Computed values

Task: estimate the r²SCAN result for a neutral vacant S site in rock-salt cadmium sulphide (simulation box of 32 atoms).
Answer: average outward displacement of the defect's nearest neighbors 0.082 Å and maximum host-atom displacement Δr_max 0.082 Å

Q: What does PBEsol give for a neutral As-on-P antisite in CuPt-ordered Ga2PAs [R3m] (28-atom cell)?
A: The average outward displacement of the defect's nearest neighbors is 0.067 Å and the maximum host-atom displacement Δr_max is 0.069 Å.

Task: estimate the PBEsol result for neutral In on the Te site (site 2 of 2) in tetraindium tritelluride [R-3m, #166] (simulation box of 28 atoms).
Answer: average outward displacement of the defect's nearest neighbors -0.029 Å and maximum host-atom displacement Δr_max 0.186 Å

Q: What does PBEsol give for a neutral vacant Nb site in Nb2CSn MAX phase (simulation box of 32 atoms)?
A: The average outward displacement of the defect's nearest neighbors is -0.027 Å and the maximum host-atom displacement Δr_max is 0.111 Å.

Task: estimate the r²SCAN result for a neutral vacant Zr site in ZrGeTe4 [Cmc21, #36] (simulation box of 36 atoms).
Answer: average outward displacement of the defect's nearest neighbors -0.009 Å and maximum host-atom displacement Δr_max 0.340 Å

Task: estimate the rev-vdW-DF2 result for neutral W on the Te site (site 1 of 3) in WNbSTe3 [P3m1, #156] (simulation box of 24 atoms).
Answer: average outward displacement of the defect's nearest neighbors -0.117 Å and maximum host-atom displacement Δr_max 0.130 Å

Q: What does PBE give for a neutral Ge-on-Si antisite (site 1 of 5) in GeSi5 [P-3m1] (48-atom cell)?
A: The average outward displacement of the defect's nearest neighbors is 0.038 Å and the maximum host-atom displacement Δr_max is 0.046 Å.

Task: estimate the PBE result for a neutral Cu-on-Al antisite in AlCu [R-3m] (32-atom cell).
Answer: average outward displacement of the defect's nearest neighbors -0.020 Å and maximum host-atom displacement Δr_max 0.054 Å

Q: What does PBEsol give for a neutral vacant O site (next to 1 Co, 1 Ge and 2 Mg) in CoMgGeO4 [Imma, #74] (simulation box of 28 atoms)?
A: The average outward displacement of the defect's nearest neighbors is -0.016 Å and the maximum host-atom displacement Δr_max is 0.184 Å.

Task: estimate the PBEsol result for a neutral vacant Si site (next to 4 Si) in Si2GeSn [P-6m2, #187] (simulation box of 32 atoms).
Answer: average outward displacement of the defect's nearest neighbors -0.200 Å and maximum host-atom displacement Δr_max 0.589 Å

Q: What does PBEsol give for a neutral vacant Al site (site 1 of 3) in GaAl3O6 [R3, #146] (simulation box of 40 atoms)?
A: The average outward displacement of the defect's nearest neighbors is 0.166 Å and the maximum host-atom displacement Δr_max is 0.310 Å.

Q: What does PBEsol give for a neutral vacant Au site in AgAuCa2Sb4 [P-4m2, #115] (simulation box of 32 atoms)?
A: The average outward displacement of the defect's nearest neighbors is -0.039 Å and the maximum host-atom displacement Δr_max is 0.124 Å.

Task: estimate the r2SCAN+D3(BJ) result for a neutral vacant N site in FeOCl-type zirconium nitride bromide (simulation box of 24 atoms).
Answer: average outward displacement of the defect's nearest neighbors 0.056 Å and maximum host-atom displacement Δr_max 0.107 Å

Q: What does PBEsol give for neutral Cd on the As site (next to 1 Cd, 4 Mg and 2 Zn) in ZnCdMg4As4 [P1, #1] (simulation box of 30 atoms)?
A: The average outward displacement of the defect's nearest neighbors is 0.046 Å and the maximum host-atom displacement Δr_max is 0.286 Å.

Q: What does PBEsol give for a neutral vacant Mg site (site 1 of 2) in Mg2GeSiO6 [R3, #146] (simulation box of 40 atoms)?
A: The average outward displacement of the defect's nearest neighbors is 0.077 Å and the maximum host-atom displacement Δr_max is 0.131 Å.

Q: What does PBEsol give for a neutral Cd vacancy in CdZn3S2Se2 [P3m1] (32-atom cell)?
A: The average outward displacement of the defect's nearest neighbors is -0.302 Å and the maximum host-atom displacement Δr_max is 0.363 Å.